DFT results

crystal  case  theory  remark  result
bare β-Ga2O3(010)  Mo atom (bonded to 6 F, and to O of the surface) of intact adsorbed MoF6, coverage 0.73 per nm²  r2SCAN ΔSCF on r2SCAN+rVV10 geometries  not checked against measurements; the surface is metastable, as it has a lower form; partly dissociated, with a bond stretched by over 18%; at best metastable, as a reacted form is lower; a bond of the surface opens; less sure, as electrons probably drifted into a level that the hole pulls down; less sure for a transition metal in a compound  core-level Mo 3d5/2 binding-energy shift (relative to Mo bonded to 6 F in gaseous MoF6) -3.94 eV; final-state (screening) part of the Mo 3d5/2 shift (relative to Mo bonded to 6 F in gaseous MoF6) -2.33 eV
adsorbate-free Mo(110)  surface Mo atom (bonded to 10 Mo, and to 2 C of the adsorbate; 0.2 Å above the adsorbate-free surface's top heavy atom; one of 2 alike) beside intact adsorbed MgCp2, adsorbate coverage of 0.89 per nm²  PBEsol ΔSCF on r2SCAN+rVV10 geometries  its lab check passed, but had no case like this; partly dissociated, with a bond stretched by over 18%  core-level Mo 3d5/2 binding-energy shift (relative to the substrate's own line) -0.02 eV